Computed values

Compound, Method, Remark, Result
single-layer ZrSe2/Rh(100) interface, r2SCAN+rVV10, -, work of separation without relaxation 1.56 J m-2; out-of-plane spacing between the 2D layer and the electrode 2.17 Å; work function Φ of the contact 5.20 eV; sheet-induced vacuum level shift -0.0804 eV
vertical SnSe2/BiBrTe heterostructure of monolayers, r2SCAN+rVV10 with HSE06 band edges, this method failed a lab check: barrier for holes, band offset VBM(BiBrTe) − VBM(SnSe2) 0.538 eV
Dy2O3(110) covered by Ag(100), r2SCAN+rVV10, -, d_min (film–substrate) 2.38 Å; interfacial dipole shift 1.63 eV
P63/mmc Os(10-10) on I41/amd NbBO4(110), r2SCAN+rVV10, -, d_min (film–substrate) 2.05 Å; interfacial dipole shift -1.28 eV